Relaxed structures from a DFT study of these cases:
- an O vacancy with added 2 F near the interface of monoclinic HfO2(001) on amorphous SiO2
- an O vacancy near the interface of monoclinic HfO2(001) on amorphous SiO2

They can include metastable forms and reference structures, such as a clean host or a free molecule. Learned potentials proposed many of the starting structures, and made any amorphous part.

A periodic cell (F2Hf50O177Si39, charge +3, net moment 1 μB), relaxed in r2SCAN:
268
Lattice="11.4649 0 0 0.1224 11.5557 0 0 0 26.6217" pbc="T T T"
O 10.524 1.817 0.116
O 0.497 4.077 0.067
O 2.859 8.645 0.107
O 7.926 8.815 0.113
O 3.433 11.33 0.052
O 1.148 6.744 0.206
O 6.215 4.179 0.297
O 2.789 2.296 0.484
O 9.609 5.316 0.469
O 0.557 9.332 0.483
O 7.378 0.302 0.685
O 5.42 7.011 0.759
Hf 5.476 11.391 0.816
Hf 3.51 6.769 0.97
Hf 9.982 8.982 0.979
Hf 0.816 2.234 1.212
Hf 7.812 4.457 1.257
Hf 9.232 0.764 1.439
Hf 4.768 3.212 1.356
Hf 0.128 5.573 1.573
Hf 2.366 10.084 1.55
O 3.626 4.875 1.744
Hf 6.82 7.938 1.671
O 1.19 0.305 1.774
O 8.306 2.61 1.78
O 5.875 9.686 1.892
O 10.625 7.335 1.995
O 5.514 1.42 2.326
O 10.165 10.655 2.416
O 7.75 6.135 2.467
O 0.922 3.748 2.55
O 3.285 8.358 2.578
O 10.8 1.716 2.727
O 8.617 8.646 2.719
O 3.929 10.986 2.666
O 6.317 3.978 2.82
O 1.699 6.254 2.799
O 3.583 2.827 3.214
O 10.312 5.082 3.2
O 8.152 0.515 3.264
O 1.269 9.726 3.291
O 5.895 7.552 3.504
Hf 7.162 2.258 3.689
Hf 2.635 4.589 3.688
Hf 9.495 6.948 3.711
Hf 4.848 9.313 3.738
Hf 0.345 11.538 3.673
Hf 3.979 1.037 4.029
Hf 1.784 7.9 4.143
Hf 8.673 10.264 4.105
Hf 10.871 3.334 4.153
Hf 6.329 5.653 4.173
O 1.96 0.759 4.401
O 8.867 3.009 4.492
O 4.333 5.361 4.47
O 6.659 10.008 4.454
O 11.235 7.537 4.556
O 5.871 1.284 5.019
O 1.327 3.604 5.1
O 8.233 5.901 5.117
O 10.559 10.524 5.057
O 3.663 8.216 5.165
O 11.167 1.443 5.327
O 4.361 10.695 5.321
O 6.615 3.747 5.385
O 2.07 6.048 5.404
O 8.951 8.362 5.366
O 3.609 2.011 5.91
O 10.508 4.361 5.949
O 8.284 11.277 5.925
O 1.379 8.925 5.954
O 5.968 6.55 6.058
Hf 1.605 1.713 6.287
Hf 8.489 4.034 6.345
Hf 10.854 8.594 6.342
Hf 6.283 10.936 6.288
Hf 3.941 6.328 6.366
Hf 9.912 0.396 6.707
Hf 5.337 2.72 6.714
Hf 3.124 9.628 6.749
Hf 0.782 5.033 6.781
Hf 7.707 7.321 6.785
O 2.135 11.409 7.039
O 8.985 2.22 7.129
O 4.368 4.497 7.133
O 6.707 9.092 7.091
O 11.319 6.821 7.226
O 6.223 1.021 7.651
O 1.668 3.324 7.716
O 10.894 10.253 7.654
O 8.581 5.626 7.774
O 4.007 7.918 7.774
O 0.107 1.272 7.947
O 4.785 10.498 7.927
O 7.023 3.604 7.999
O 2.449 5.887 8.032
O 9.359 8.174 8.015
O 8.84 0.072 8.512
O 4.308 2.407 8.56
O 11.171 4.68 8.639
O 2.049 9.284 8.582
O 6.677 7.016 8.698
Hf 7.924 1.856 8.903
Hf 5.675 8.781 8.934
Hf 1.094 11.1 8.876
Hf 3.338 4.166 8.955
Hf 10.237 6.491 9.058
Hf 4.714 0.569 9.288
Hf 9.383 9.816 9.335
Hf 0.166 2.858 9.374
Hf 7.115 5.181 9.434
Hf 2.487 7.483 9.421
O 2.716 0.243 9.663
O 7.396 9.543 9.7
O 9.648 2.417 9.887
O 5.091 4.889 9.859
O 0.512 7.113 9.914
O 11.274 10.09 10.22
O 6.6 0.832 10.251
O 2.062 3.101 10.308
O 8.978 5.372 10.418
O 4.402 7.714 10.425
O 0.475 0.959 10.541
O 7.346 3.285 10.547
O 5.155 10.205 10.511
O 2.797 5.561 10.627
O 9.634 7.937 10.698
O 4.334 1.542 11.124
O 8.974 10.958 11.113
O 2.097 8.769 11.163
O 11.293 3.782 11.301
Hf 2.327 1.154 11.544
O 6.715 6.096 11.536
Hf 9.234 3.617 11.613
Hf 4.719 5.907 11.623
Hf 7.078 10.469 11.579
Hf 11.483 8.354 11.667
Hf 10.612 0.029 11.836
Hf 6.144 2.192 11.794
Hf 3.951 9.433 11.941
Hf 1.639 4.47 11.977
Hf 8.402 7.041 12.347
O 2.964 11.032 12.307
O 7.484 8.749 12.36
O 4.987 3.838 12.477
O 1.544 7.222 12.545
O 10.947 9.895 12.736
O 9.633 1.653 12.82
O 7.204 0.661 12.875
O 2.566 2.842 12.918
O 7.614 3.07 13.076
O 9.439 4.936 13.094
O 10.484 7.148 13.11
O 4.09 7.732 13.104
O 5.435 10.501 13.081
O 0.697 0.67 13.161
O 3.234 5.453 13.211
O 0.621 5.083 13.53
Si 4.04 3.08 13.585
Si 2.75 6.95 13.631
O 4.797 1.583 13.689
Si 8.239 1.688 13.667
Si 10.645 5.684 13.885
Si 5.012 0.009 14.268
O 1.532 9.841 14.311
O 8.176 6.94 14.357
Si 0.779 11.313 14.492
O 4.054 3.686 15.048
O 2.208 7.4 15.087
O 3.864 11.041 15.072
O 10.727 11.078 15.073
O 8.182 1.59 15.286
O 6.143 0.091 15.403
O 10.559 5.453 15.485
Si 1.518 8.797 15.561
O 8.867 9.184 15.624
O 1.473 0.426 15.751
Si 8.325 7.649 15.774
O 11.43 8.687 15.987
Si 10.278 9.853 16.05
Si 6.897 1.23 16.253
Si 2.851 11.117 16.317
O 5.99 2.57 16.479
Si 4.67 3.501 16.518
O 6.84 7.598 16.459
O 4.49 8.352 16.588
O 2.362 9.598 16.727
O 4.985 5.024 17.041
Si 10.454 5.913 17.027
O 9.221 6.965 16.966
O 3.481 2.928 17.437
O 0.405 6.572 17.502
Si 5.863 8.327 17.453
O 10.175 10.433 17.538
O 3.403 0.285 17.581
O 7.205 0.586 17.697
O 6.462 9.628 18.1
O 10.18 4.749 18.153
Si 4.381 5.755 18.322
O 2.873 6.207 18.305
Si 3.073 1.67 18.371
O 1.512 1.718 18.734
O 5.478 7.085 18.711
Si 1.335 6.462 18.815
Si 7.062 10.983 18.816
Si 10.078 10.662 19.124
O 10.73 0.461 19.515
O 8.494 10.709 19.508
F 4.642 4.824 19.554
O 1.392 7.821 19.647
O 4.029 1.75 19.652
Si 10.787 4.473 19.66
O 0.744 5.272 19.736
Si 0.398 1.54 19.905
O 10.795 9.442 19.909
O 5.897 11.32 19.871
O 11.075 2.94 20.03
O 7.303 5.735 20.216
Si 6.272 6.948 20.256
F 6.976 8.333 20.396
Si 0.765 9.01 20.519
O 1.847 10.226 20.49
Si 4.842 0.81 20.682
O 9.742 5.01 20.786
O 1.192 1.09 21.266
O 5.121 6.775 21.342
O 5.918 1.733 21.448
Si 8.285 5.171 21.43
O 3.694 0.086 21.598
Si 2.212 11.327 21.64
O 7.682 3.759 21.999
O 5.119 4.148 21.997
O 0.559 8.559 22.064
Si 6.248 3.035 22.325
Si 4.91 5.658 22.52
O 8.236 6.359 22.56
O 3.46 5.797 23.141
O 1.73 10.673 23.069
Si 0.773 9.38 23.438
O 5.98 5.892 23.705
O 6.112 2.495 23.862
Si 7.358 6.676 23.913
O 10.816 9.833 24.049
O 6.997 8.208 24.271
O 10.093 0.708 24.351
O 11.147 3.008 24.425
O 1.741 4.526 24.42
O 8.277 10.382 24.487
O 3.574 1.452 24.556
Si 3.214 5.126 24.604
O 1.37 8.407 24.584
O 10.768 5.548 24.739
Si 9.784 10.777 24.823
Si 4.87 2.43 24.886
O 4.223 3.903 24.968
Si 0.317 4.348 25.071
Si 11.082 1.621 25.194
O 8.168 6.058 25.169
Si 7.261 9.425 25.319
O 1.135 1.092 25.616
O 3.409 6.201 25.734
Si 9.682 6.234 25.716
O 6.004 10.306 25.812
Si 2.766 1.115 25.921
O 10.129 7.743 25.986
Si 1.366 8.219 26.18
O 5.242 1.829 26.369
O 9.847 10.808 26.471

A periodic cell (F2Hf50O177Si39), relaxed in HSE06:
268
Lattice="11.4649 0 0 0.1224 11.5557 0 0 0 26.6217" pbc="T T T"
O 0.579 4.081 0.048
O 10.517 1.844 0.098
O 2.902 8.651 0.086
O 7.97 8.859 0.134
O 3.478 11.322 0.092
O 1.219 6.732 0.219
O 6.128 4.148 0.297
O 2.795 2.293 0.506
O 0.605 9.301 0.503
O 7.471 0.281 0.594
O 9.684 5.258 0.587
Hf 5.71 11.41 0.65
O 5.49 7.018 0.756
Hf 3.578 6.785 0.924
Hf 10.018 9.015 0.979
Hf 0.798 2.236 1.221
Hf 7.737 4.504 1.226
Hf 9.134 0.804 1.399
Hf 4.714 3.188 1.376
Hf 0.156 5.587 1.596
Hf 2.42 10.101 1.553
Hf 6.838 8.008 1.688
O 1.209 0.319 1.782
O 8.31 2.704 1.799
O 3.614 4.911 1.75
O 5.86 9.748 1.883
O 10.654 7.359 2.014
O 5.471 1.452 2.344
O 10.134 10.701 2.397
O 0.92 3.775 2.546
O 7.757 6.173 2.46
O 3.296 8.357 2.562
O 10.83 1.751 2.736
O 8.635 8.673 2.727
O 6.308 4.032 2.816
O 1.683 6.273 2.844
O 3.852 10.964 2.796
O 3.548 2.859 3.224
O 8.147 0.568 3.27
O 10.362 5.132 3.258
O 1.254 9.741 3.266
O 5.9 7.592 3.493
Hf 0.224 0.006 3.652
Hf 7.152 2.304 3.674
Hf 2.631 4.625 3.7
Hf 9.511 6.973 3.714
Hf 4.842 9.358 3.746
Hf 3.976 1.06 4.028
Hf 1.778 7.939 4.132
Hf 8.674 10.313 4.095
Hf 10.867 3.358 4.16
Hf 6.326 5.696 4.173
O 1.942 0.797 4.415
O 8.86 3.047 4.504
O 4.331 5.4 4.478
O 6.663 10.041 4.455
O 11.236 7.573 4.574
O 5.867 1.33 5.025
O 10.551 10.565 5.045
O 1.315 3.647 5.107
O 8.226 5.94 5.118
O 3.65 8.262 5.157
O 11.162 1.475 5.341
O 6.61 3.79 5.382
O 2.076 6.085 5.422
O 8.962 8.395 5.375
O 4.388 10.731 5.351
O 3.602 2.054 5.901
O 1.37 8.984 5.92
O 8.287 11.314 5.918
O 10.505 4.38 5.968
O 5.965 6.601 6.048
Hf 1.601 1.748 6.287
Hf 8.487 4.064 6.345
Hf 10.86 8.632 6.343
Hf 6.29 10.973 6.292
Hf 3.937 6.367 6.375
Hf 9.909 0.43 6.712
Hf 5.323 2.763 6.715
Hf 3.112 9.667 6.744
Hf 0.778 5.074 6.792
Hf 7.706 7.359 6.789
O 2.144 11.458 7.049
O 8.973 2.245 7.135
O 4.366 4.54 7.14
O 6.718 9.135 7.099
O 11.317 6.863 7.236
O 10.881 10.29 7.645
O 6.209 1.06 7.654
O 1.654 3.362 7.721
O 8.575 5.663 7.771
O 4.002 7.969 7.762
O 4.789 10.53 7.933
O 0.107 1.298 7.957
O 7.024 3.632 7.991
O 2.452 5.925 8.041
O 9.358 8.202 8.033
O 8.825 0.09 8.515
O 4.283 2.441 8.541
O 2.013 9.314 8.509
O 11.162 4.716 8.627
O 6.67 7.045 8.676
Hf 7.911 1.88 8.902
Hf 5.668 8.816 8.936
Hf 1.093 11.124 8.881
Hf 3.32 4.214 8.973
Hf 10.232 6.52 9.066
Hf 4.699 0.606 9.287
Hf 0.16 2.901 9.383
Hf 7.102 5.216 9.433
Hf 9.376 9.842 9.358
Hf 2.487 7.563 9.45
O 2.704 0.273 9.677
O 7.388 9.549 9.726
O 5.094 4.905 9.848
O 9.637 2.446 9.875
O 0.525 7.116 9.92
O 11.252 10.15 10.201
O 6.582 0.856 10.252
O 2.022 3.187 10.323
O 8.963 5.389 10.405
O 4.42 7.747 10.382
O 7.336 3.301 10.534
O 5.134 10.236 10.512
O 0.469 1.006 10.564
O 2.828 5.606 10.632
O 9.693 7.924 10.726
O 4.316 1.621 11.081
O 2.103 8.84 11.108
O 8.963 10.964 11.136
O 11.249 3.872 11.265
Hf 2.322 1.228 11.545
O 6.711 6.129 11.493
Hf 9.213 3.631 11.595
Hf 4.706 5.932 11.608
Hf 7.055 10.468 11.601
Hf 0.107 8.255 11.71
Hf 6.124 2.211 11.795
Hf 10.749 11.545 11.832
Hf 3.843 9.478 11.895
Hf 1.547 4.599 12.042
O 2.999 11.146 12.348
Hf 8.401 7.032 12.366
O 7.519 8.767 12.367
O 5.011 3.874 12.469
O 1.453 6.865 12.558
O 11.002 9.842 12.702
O 9.621 1.656 12.804
O 7.19 0.68 12.879
O 2.548 2.91 12.889
O 7.603 3.078 13.05
O 3.996 7.713 12.985
O 9.349 4.941 13.096
O 5.436 10.532 13.078
O 0.659 0.64 13.182
O 10.466 7.077 13.185
O 3.286 5.39 13.252
O 4.766 1.636 13.631
Si 4.013 3.164 13.563
Si 2.712 6.879 13.568
Si 8.232 1.709 13.65
O 0.466 4.793 13.67
Si 10.575 5.59 13.953
Si 5.004 0.071 14.232
O 7.993 6.895 14.325
O 1.579 9.789 14.256
Si 0.778 11.236 14.472
O 2.299 7.372 15.048
O 4.028 3.666 15.059
O 10.74 10.947 15.065
O 3.885 11.069 15.059
O 8.173 1.672 15.273
O 6.11 0.238 15.383
Si 1.597 8.755 15.516
O 10.39 5.403 15.557
O 8.932 9.009 15.587
O 1.456 0.342 15.74
Si 8.109 7.603 15.746
O 11.52 8.58 15.928
Si 10.324 9.687 16.009
Si 6.877 1.351 16.245
O 6.629 7.872 16.324
Si 2.866 11.077 16.293
O 5.989 2.695 16.511
Si 4.61 3.556 16.55
O 2.45 9.54 16.655
O 8.806 6.749 16.963
O 4.8 5.073 17.068
Si 10.107 5.808 17.097
O 3.441 2.867 17.412
O 10.227 10.223 17.511
O 3.377 0.237 17.578
O 7.209 0.7 17.682
O 11.358 6.647 17.685
O 4.484 7.651 17.714
Si 5.99 8.265 17.737
O 2.413 6.044 17.884
O 6.228 9.849 17.89
Si 4.008 6.135 18
O 9.934 4.609 18.223
Si 3.031 1.624 18.341
O 1.463 1.629 18.68
Si 1.076 6.36 18.731
Si 7 11.019 18.703
O 6.631 7.571 19.04
Si 10.033 10.502 19.072
O 8.432 10.593 19.346
O 10.695 0.302 19.44
F 4.352 5.695 19.475
O 3.96 1.717 19.641
O 0.638 5.095 19.634
Si 10.687 4.308 19.665
O 1.312 7.646 19.661
Si 0.344 1.394 19.83
O 10.731 9.319 19.935
O 5.942 11.377 19.866
O 10.98 2.76 19.953
O 1.806 10.071 20.448
O 7.513 5.696 20.534
Si 0.713 8.865 20.51
Si 6.779 7.123 20.554
Si 4.799 0.785 20.652
O 9.854 4.789 20.97
O 1.147 0.944 21.184
F 7.647 8.234 21.258
O 5.793 1.738 21.476
O 5.446 6.947 21.465
O 3.781 11.538 21.513
Si 2.185 11.198 21.565
Si 8.426 4.99 21.666
O 5.252 4.247 21.89
O 7.75 3.565 22.102
O 0.546 8.443 22.067
Si 6.226 3.028 22.319
Si 5.064 5.745 22.481
O 8.466 6.047 22.915
O 1.734 10.572 23.01
O 3.582 5.85 23.062
Si 0.761 9.307 23.413
O 6.046 5.813 23.777
O 6.026 2.513 23.851
O 10.805 9.806 23.968
Si 7.435 6.529 24.09
O 10.149 0.698 24.335
O 1.698 4.777 24.338
O 7.177 8.098 24.325
O 11.32 2.964 24.41
Si 3.233 5.211 24.517
O 8.307 10.382 24.491
O 3.523 1.427 24.573
O 1.353 8.383 24.598
O 10.67 5.441 24.793
Si 9.827 10.76 24.804
Si 4.791 2.443 24.869
O 4.104 3.892 24.894
Si 0.36 4.358 25.066
Si 11.126 1.601 25.206
Si 7.311 9.39 25.306
O 8.1 5.955 25.47
O 1.147 1.042 25.686
O 3.497 6.241 25.677
O 5.975 10.175 25.706
Si 9.682 6.162 25.838
Si 2.783 1.086 25.976
O 10.129 7.674 26.035
Si 1.408 8.21 26.195
O 5.209 1.832 26.334
O 9.99 10.762 26.42
